First-principles data

When Ti2Ag2NiCuZn2 in P-4m2 is calculated with PBEsol, the ΔE$_{f}$ is -0.1 eV atom⁻¹.
We ran vdW-DF3-opt2 on PtZnAgSb in F-43m, cubic and found that its ΔE$_{f}$ is 0.1 eV atom⁻¹.
When VSiSb in P4/nmm, tetragonal is calculated with HSE06, the density of states within about 0.2 eV of the Fermi energy is 0.144 states/eV per atom.
We ran SCAN on Si$_{3}$Al$_{5}$ in Cmmm, orthorhombic and found that its calculated band gap is 0.0 eV.
When Ag$_{2}$CdSiS$_{3}$Se in Cm, monoclinic is calculated with PBEsol, the v$_{t}$ (polycrystal) is 1.881 km s⁻¹ and the θ$_{D}$^el is 224.4 K.
We ran MACE-MPA-0 (machine-learned potential) on lithium gallium sulfide (LiGaS$_{2}$) in I-42d, tetragonal and found that its G$_{VRH}$ is 23.68 GPa, its Young's modulus E in the Hill approximation is 60.61 GPa, its elastic stiffness constant C$_{11}$ is 68.07 GPa, its elastic stiffness constant C$_{12}$ is 28.36 GPa, its elastic stiffness constant C$_{13}$ is 39.30 GPa and its elastic stiffness constant C$_{33}$ is 63.44 GPa.
When lithium aluminum disulfide (LiAlS$_{2}$) in P-4m2, tetragonal is calculated with r2SCAN+D3(BJ), the ΔE$_{f}$ is -1.5 eV atom⁻¹.
When LaTiPt$_{2}$Al in I-4m2, tetragonal is calculated with HSE06 (remark: doubtful: it includes the strain energy of another functional's geometry), the ΔE$_{f}$ is -1.1 eV atom⁻¹.